gaseous [AlI3]2, name: aluminium triiodide dimer by r²SCAN-D4//ωB97X-D3(BJ) (remark: this method's mean absolute error is over its lab check's limit) → vertical ionization energy 8.44 eV